First-principles data

Compound  Space group  Case  Method  Result
zirconium antimonide ZrSb  Cmcm, No. 63  (010) surface  r2SCAN+rVV10  surface energy 1.12 J/m²
silver tantalum sulfide AgTaS2  P6_3mc, No. 186  -  r2SCAN+rVV10  volume 17.8 Å³ per atom
intermetallic LaCuAl6  P4/mmm, No. 123  -  r2SCAN meta-GGA  phonon-limited resistivity at 300 K along the best direction in r2SCAN, with any correction for spin-orbit coupling 19.95 μΩ cm
Bi2As2S3  R-3m  -  optB86b-vdW  net magnetic moment 0.00 μB per atom